Simulation summary

wurtzite-structure Al0.67Sc0.33N with 4.17% of its cation sites occupied by B, stress-free, one quasi-random Al30Sc16B2N48 cell
functional: r²SCAN+rVV10
remark: this method missed its lab check
thickness-extensional coupling factor squared, k_t²: 23.0 %

(Be, Ti)-codoped w-AlN with Be on 12.5% and Ti on 12.5% of cation sites, stress-free, one quasi-random Al36Be6Ti6N48 cell
functional: PBEsol
remark: the same calculation in r2SCAN+rVV10 missed its lab check
thickness-extensional coupling factor squared, k_t²: 14.6 %

wurtzite Zn0.67Mg0.33O:In with 8.33% cation-site substitution and 4.17% of cation sites vacant for charge compensation, stress-free, one quasi-random Zn26Mg16In4O48 cell
functional: PBEsol
remark: not checked against measurements
thickness-extensional coupling factor squared, k_t²: 32.9 %

wurtzite-structure ZnO with 50% of its cation sites occupied by Be, stress-free, one quasi-random Zn24Be24O48 cell
functional: PBEsol
remark: not checked against measurements; functionals disagree widely
thickness-extensional coupling factor squared, k_t²: 2.0 %

wurtzite-structure GaN with 25% of its cation sites occupied by Sb, stress-free, one quasi-random Ga36Sb12N48 cell
functional: r2SCAN
remark: not checked against measurements; functionals disagree widely
thickness-extensional coupling factor squared, k_t²: 0.2 %

wurtzite-structure AlN with 8.33% of its cation sites occupied by B, (0001) film at 0% biaxial strain, one quasi-random Al44B4N48 cell
functional: PBEsol
remark: the same calculation in r2SCAN+rVV10 missed its lab check
thickness-extensional coupling factor squared, k_t²: 6.5 %

wurtzite ZnO with uncompensated vacancies on 6.25% of the O sites, stress-free, Zn48O45 cell
functional: HSE06
remark: not checked against measurements
thickness-extensional coupling factor squared, k_t²: 5.2 %

(Be, Zr)-codoped w-AlN with Be on 8.33% and Zr on 8.33% of cation sites, stress-free, one quasi-random Al40Be4Zr4N48 cell
functional: r2SCAN
remark: the same calculation in r2SCAN+rVV10 missed its lab check
thickness-extensional coupling factor squared, k_t²: 8.0 %

wurtzite Al0.67Sc0.33N with Mg on 12.5% of the cation sites and compensating vacancies on 4.17% of the N sites, stress-free, one quasi-random Al26Sc16Mg6N46 cell
functional: LDA
remark: the same calculation in r2SCAN+rVV10 missed its lab check
thickness-extensional coupling factor squared, k_t²: 37.1 %

wurtzite Al0.75Sc0.25N with Be on 6.25% of the cation sites and compensating vacancies on 2.08% of the N sites, stress-free, one quasi-random Al33Sc12Be3N47 cell
functional: LDA
remark: the same calculation in r2SCAN+rVV10 missed its lab check
thickness-extensional coupling factor squared, k_t²: 17.6 %

wurtzite-structure Al0.83Sc0.17N with 4.17% of its cation sites occupied by La, stress-free, one quasi-random Al38Sc8La2N48 cell
functional: r²SCAN+rVV10
remark: this method missed its lab check
thickness-extensional coupling factor squared, k_t²: 10.0 %

wurtzite-structure GaN with 8.33% of its cation sites occupied by Y, (0001) film at -2% biaxial strain, one quasi-random Ga44Y4N48 cell
functional: PBEsol
remark: not checked against measurements
thickness-extensional coupling factor squared, k_t²: 1.5 %

B4 GaN with 4.17% P occupancy of the anion site, stress-free, Ga48P2N46 cell
functional: HSE06
remark: not checked against measurements
thickness-extensional coupling factor squared, k_t²: 1.4 %

wurtzite-structure AlN with 33.3% of its cation sites occupied by Lu, (0001) film at -3% biaxial strain, one quasi-random Al32Lu16N48 cell
functional: r²SCAN+rVV10
remark: this method missed its lab check
thickness-extensional coupling factor squared, k_t²: 5.8 %

wurtzite GaN with Ca on 33.3% of the cation sites and Ta on 16.7% of the cation sites, stress-free, one quasi-random Ga24Ca16Ta8N48 cell
functional: r²SCAN+rVV10
remark: not checked against measurements; functionals disagree widely
thickness-extensional coupling factor squared, k_t²: 13.6 %

wurtzite-structure AlN with 16.7% of its cation sites occupied by Sc, (0001) film at +1% biaxial strain, one quasi-random Al40Sc8N48 cell
functional: r2SCAN
remark: the same calculation in r2SCAN+rVV10 missed its lab check
thickness-extensional coupling factor squared, k_t²: 15.5 %